| compound | symmetry | theory | formation energy [eV per atom] |
|---|---|---|---|
| K₄PBr | R3̄m | DFT (PBEsol) | -0.73 |